DFT results

## SrCu2As2 in I4/mmm, (116) surface
r2SCAN+rVV10 results
surface energy γ: 0.74 J/m2

## monoclinic barium antimonide Ba2Sb3 in P21/c, (012) facet
r2SCAN+rVV10 results
remark: may be polar
surface energy γ: 0.58 J/m2

## TiNb2B4 in Immm, (114) surface
DFT-PBEsol results
surface energy γ: 3.49 J/m2

## tetragonal silver copper aluminum selenide AgCuAl2Se4 in I-42m, (102) facet
DFT-r2SCAN results
surface energy γ: 0.40 J/m2

## cubic Y3BCl3 in I4132, (210) facet
DFT-r2SCAN results
remark: perhaps lowered by a distortion
surface energy γ: 0.76 J/m2

## tetragonal CdZnGe2As4 in I-4, (121) facet
DFT-r2SCAN results
surface energy γ: 0.65 J/m2

## trigonal cesium molybdenum chloride CsMo3Cl7 in P-31c, (11-22) facet
r2SCAN+rVV10 results
surface energy γ: 0.24 J/m2

## cubic calcium aluminum oxide Ca4Al6O13 in I-43m, (110) facet
DFT-r2SCAN results
surface energy γ: 1.35 J/m2

## ScOsB2 in Pnma, (100) surface
DFT-r2SCAN results
surface energy γ: 2.71 J/m2

## Lu7Bi8RhO32 in C2, (001) surface
DFT-r2SCAN results
surface energy γ: 1.02 J/m2

## cubic Ce-Au-In compound CeAu2In in Fm-3m, (311) facet
DFT-PBEsol results
remark: perhaps lowered by a distortion
surface energy γ: 1.19 J/m2

## orthorhombic cadmium beryllium telluride CdBeTe2 in Pna21, (100) facet
r2SCAN+rVV10 results
surface energy γ: 0.41 J/m2

## monoclinic Mg15BeTe8S8 in C2, (201) facet
DFT-r2SCAN results
surface energy γ: 0.48 J/m2

## PbGa2Te4 in Cccm, (011) surface
r2SCAN+rVV10 results
surface energy γ: 0.28 J/m2

## hexagonal Ti-Mn-Fe compound Ti2MnFe3 in P63/mmc, (0001) facet
DFT-r2SCAN results
surface energy γ: 2.36 J/m2